First-principles data

Q: What does r2SCAN+rVV10 with PBEsol's Born charges and ε∞ give for RP Sr2TiO4 ((001) film at -2% biaxial strain, space group I4/mmm, the ideal Ruddlesden-Popper cell's axes a ≤ b, single domain at 0 K and fixed strain) (remark: this method missed its lab check)?
A: The mean static permittivity is 35.2, the static permittivity normal to the film is 21.9, the static permittivity along a is 41.8, the static permittivity along b is 41.8 and the static permittivity along c is 21.9.

Task: estimate the B2GP-PLYP-D3(BJ)//ωB97X-D3(BJ) result for the gas-phase dissociative ionization e⁻ + ZnEt(OMe) → Zn(OMe)⁺ + C2H5 + 2 e⁻ (remark: not checked against measurements).
Answer: thermochemical threshold energy at 0 K 11.25 eV